Computed values

La47MgNi15N (Cm) was studied in DFT (PBEsol), where its mean atomic volume equals 28 Å3/atom.

Within r2SCAN meta-GGA, Zn3Si8N10 (P21/m) is found to have a mean atomic volume of 13 Å3/atom.